Computed values

Within r2SCAN+SOC, SrCaPdGa (Amm2) is found to have an electronic density of states near the Fermi level (within about 0.2 eV) of 0.562 states/eV per atom and an average vF of 4.934 10⁵ m/s. Hg on the In site in AuIn2 (Fm-3m) (sublattice concentration 1/16) was studied in BEEF-vdW, where its ΔE_sub equals 0.46 eV.